First-principles data

Q: What does HSE06 on r²SCAN geometries give for an O atom (neighbours Zn at 1.87 Å (which has 4 O), In at 2.12 Å (5 O), In at 2.15 Å (6 O), Zn at 2.23 Å (5 O); 2.39 Å from the defect) at interstitial H (charge 0; as H on metal; nearest metals Zn at 1.8 Å, Ga at 2.7 Å, Zn at 2.9 Å, In at 2.9 Å and In at 3.2 Å) in amorphous In-Ga-Zn oxide (In:Ga:Zn = 1:1:2) (remark: a learned potential made the glass; the structure isn't a minimum in HSE06; this form is never the stable one in HSE06)?
A: The isotropic hyperfine interaction constant of the ¹⁷O nucleus is -47.0 MHz, the ¹⁷O hyperfine principal value (smallest in magnitude) is -34.0 MHz, the oxygen-17 principal hyperfine parameter A of intermediate magnitude is -34.2 MHz and the largest-magnitude principal component of the oxygen-17 hyperfine interaction is -72.9 MHz.

Q: What does r2SCAN give for an O atom (neighbours Ga at 1.80 Å (which has 4 O), In at 2.13 Å (5 O), In at 2.15 Å (5 O); 3.21 Å from the defect) at an O vacancy (charge +1; the missing O was bonded to 3 In and 1 Zn; nearest metals Zn at 1.8 Å, In at 2.1 Å, In at 2.2 Å, In at 2.8 Å and Zn at 3.0 Å) in non-crystalline In–Ga–Zn oxide with [In]:[Ga]:[Zn] = 5:1:3 (remark: not checked against measurements; a learned potential made the glass; it may ionize in a larger cell; this form is never the stable one in HSE06)?
A: The isotropic hyperfine interaction constant of the ¹⁷O nucleus is -62.1 MHz, the ¹⁷O hyperfine principal value (smallest in magnitude) is -56.7 MHz, the oxygen-17 principal hyperfine parameter A of intermediate magnitude is -56.8 MHz and the largest-magnitude principal component of the oxygen-17 hyperfine interaction is -72.9 MHz.

Q: What does r2SCAN give for an O atom (neighbours Ga at 1.81 Å (which has 4 O), Zn at 1.95 Å (4 O), In at 2.19 Å (6 O); H at 2.20 Å; 2.2 Å from the defect) at interstitial H (charge 0; as H on metal; nearest metals Zn at 1.7 Å, Ga at 2.1 Å, Zn at 2.8 Å, Ga at 3.2 Å and In at 3.4 Å) in amorphous InGaZnO4 (cooled at 3 K/ps) (remark: a learned potential made the glass; this form is never the stable one in HSE06)?
A: The isotropic hyperfine interaction constant of the ¹⁷O nucleus is -33.8 MHz, the ¹⁷O hyperfine principal value (smallest in magnitude) is -16.3 MHz, the oxygen-17 principal hyperfine parameter A of intermediate magnitude is -16.5 MHz and the largest-magnitude principal component of the oxygen-17 hyperfine interaction is -68.5 MHz.

Task: estimate the r2SCAN result for an O atom (neighbours Ga at 1.85 Å (which has 4 O), Zn at 1.97 Å (4 O), Zn at 2.00 Å (3 O), Zn at 2.41 Å (5 O); 3.09 Å from the defect) at an O vacancy (charge +1; the missing O was bonded to 4 Zn; nearest metals Zn at 1.5 Å, Zn at 2.0 Å, Zn at 2.0 Å, Zn at 2.9 Å and Zn at 3.5 Å) in amorphous gallium-zinc oxide (1:5 Ga:Zn) (remark: not checked against measurements; a learned potential made the glass; this form is never the stable one in HSE06).
Answer: isotropic hyperfine interaction constant of the ¹⁷O nucleus -18.2 MHz, ¹⁷O hyperfine principal value (smallest in magnitude) -10.7 MHz, oxygen-17 principal hyperfine parameter A of intermediate magnitude -10.8 MHz and largest-magnitude principal component of the oxygen-17 hyperfine interaction -33.1 MHz

Q: What does r2SCAN give for an O atom (neighbours Ga at 1.88 Å (which has 4 O), Ga at 1.89 Å (3 O), Ga at 1.95 Å (5 O); 3.02 Å from the defect) at an O vacancy (charge +1; the missing O was bonded to 2 Ga and 1 Zn; nearest metals Ga at 1.9 Å, Ga at 2.0 Å, Zn at 2.5 Å, Ga at 3.0 Å and Ga at 3.2 Å) in amorphous Ga-Zn oxide (Ga:Zn = 5:1) (remark: not checked against measurements; a learned potential made the glass; this form is never the stable one in HSE06)?
A: The isotropic hyperfine interaction constant of the ¹⁷O nucleus is -68.3 MHz, the ¹⁷O hyperfine principal value (smallest in magnitude) is -59.8 MHz, the oxygen-17 principal hyperfine parameter A of intermediate magnitude is -60.1 MHz and the largest-magnitude principal component of the oxygen-17 hyperfine interaction is -85.0 MHz.

Q: What does LAK on r²SCAN geometries give for an O atom (neighbours Ga at 1.87 Å (which has 4 O), Ga at 1.92 Å (5 O), Ga at 2.00 Å (6 O); 2.67 Å from the defect) at an O vacancy (charge +1; the missing O was bonded to 3 Ga; nearest metals Ga at 1.7 Å, Ga at 1.8 Å, Ga at 2.1 Å, Ga at 3.1 Å and Ga at 3.1 Å) in amorphous Ga2O3 (a-Ga2O3) (remark: not checked against measurements; a learned potential made the glass; this form is never the stable one in HSE06)?
A: The isotropic hyperfine interaction constant of the ¹⁷O nucleus is -68.3 MHz, the ¹⁷O hyperfine principal value (smallest in magnitude) is -58.8 MHz, the oxygen-17 principal hyperfine parameter A of intermediate magnitude is -59.3 MHz and the largest-magnitude principal component of the oxygen-17 hyperfine interaction is -86.9 MHz.

Q: What does LAK on r²SCAN geometries give for an O atom (neighbours Ga at 1.84 Å (which has 4 O), Ga at 1.96 Å (3 O), Zn at 2.10 Å (4 O), Ga at 2.33 Å (5 O); 2.71 Å from the defect) at an O vacancy (charge +1; the missing O was bonded to 1 In and 2 Ga; nearest metals Ga at 1.7 Å, In at 2.7 Å, Ga at 2.9 Å, Ga at 3.0 Å and Zn at 3.1 Å) in non-crystalline In–Ga–Zn oxide with [In]:[Ga]:[Zn] = 1:2:1 (remark: not checked against measurements; a learned potential made the glass; this form is never the stable one in HSE06)?
A: The isotropic hyperfine interaction constant of the ¹⁷O nucleus is -59.7 MHz, the ¹⁷O hyperfine principal value (smallest in magnitude) is -50.1 MHz, the oxygen-17 principal hyperfine parameter A of intermediate magnitude is -50.2 MHz and the largest-magnitude principal component of the oxygen-17 hyperfine interaction is -78.9 MHz.

Q: What does LAK on r²SCAN geometries give for an O atom (neighbours Ga at 1.92 Å (which has 4 O), Ga at 1.96 Å (3 O), Zn at 1.97 Å (4 O), Zn at 2.07 Å (4 O); 3.31 Å from the defect) at an O vacancy (charge +1; the missing O was bonded to 2 Ga and 1 Zn; nearest metals Ga at 1.9 Å, Zn at 1.9 Å, Ga at 2.5 Å, Zn at 3.0 Å and Ga at 3.4 Å) in amorphous gallium-zinc oxide (1:1 Ga:Zn) (remark: not checked against measurements; a learned potential made the glass; this form is never the stable one in HSE06)?
A: The isotropic hyperfine interaction constant of the ¹⁷O nucleus is -57.2 MHz, the ¹⁷O hyperfine principal value (smallest in magnitude) is -46.8 MHz, the oxygen-17 principal hyperfine parameter A of intermediate magnitude is -46.9 MHz and the largest-magnitude principal component of the oxygen-17 hyperfine interaction is -77.8 MHz.